Computed values

Within harmonic transition-state theory on optB88-vdW//rev-vdW-DF2, the reaction Mo(C6H6)2* + O* → Mo(C6H6)* + cyclo[CH(O)CHCHCHCHCH]* on Mo(111) (remark: the same calculation in rev-vdW-DF2 missed its lab check on barriers; the path may rise further; only an estimate, as no saddle converged) is found to have a log10 of the forward reaction rate per site in s⁻¹ at unit coverages and 200 °C of 4.1, a log10 of the forward reaction rate per site in s⁻¹ at unit coverages and 300 °C of 5.6, a log10 of the forward reaction rate per site in s⁻¹ at unit coverages and 400 °C of 6.6 and a 300 °C reverse rate constant per site at unit coverages, log10(k/s⁻¹) of -19.0.
Within harmonic transition-state theory on rev-vdW-DF2, the surface reaction CH3CH2I_ads → CH2CH2I_ads + H_ads on Ru(0001) with 11.8 × 10¹⁴ cm⁻² of preadsorbed F (supercell area of 1.02 nm²) (remark: this method missed its lab check on clean surfaces' barriers; the barrier may be far too high, as the path may not begin at the reactant's lowest pose) is found to have a log₁₀ of the forward rate constant k_f (s⁻¹) at 200 °C of -6.4, a log₁₀ of the forward rate constant k_f (s⁻¹) at 300 °C of -3.2, a log₁₀ of the forward rate constant k_f (s⁻¹) at 400 °C of -1.0, a 300 °C reverse rate constant per site at unit coverages, log10(k/s⁻¹) of 12.0 and a log10 of the unblocked reaction probability per gas-surface encounter at 300 °C (no blocking by the layer) of -8.6.
Within harmonic transition-state theory on rev-vdW-DF2, Rh(acac)(CO)2(a) → Rh(CH3C(O)CHC(CH2)O)(CO)2(a) + H(a) over Rh(211) with 7.9 nm⁻² of preadsorbed NH (1.78 nm² cell, acac: acetylacetonate) (remark: this method missed its lab check on clean surfaces' barriers; may be too fast, as any rise to the separated fragments isn't counted) is found to have a log₁₀ of the forward rate constant k_f (s⁻¹) at 200 °C of -1.9, a log₁₀ of the forward rate constant k_f (s⁻¹) at 300 °C of 0.5, a log₁₀ of the forward rate constant k_f (s⁻¹) at 400 °C of 2.2 and a log10 of the unblocked reaction probability per gas-surface encounter at 300 °C (no blocking by the layer) of -2.4.
the reaction IrCp(CO)2* → Ir(CO)2* + (Cp)* on Ir(211) precovered with 1.6 (Cp) per nm² (1.82 nm² cell) was studied in harmonic transition-state theory on rev-vdW-DF2 (remark: this method missed its lab check on clean surfaces' barriers; no saddle, and the path may rise further; may be too fast, as any rise to the separated fragments isn't counted), where its log₁₀ of the forward rate constant k_f (s⁻¹) at 200 °C equals 11.3, its log₁₀ of the forward rate constant k_f (s⁻¹) at 300 °C equals 11.6, its log₁₀ of the forward rate constant k_f (s⁻¹) at 400 °C equals 11.8 and its log10 of the unblocked reaction probability per gas-surface encounter at 300 °C (no blocking by the layer) equals 0.0.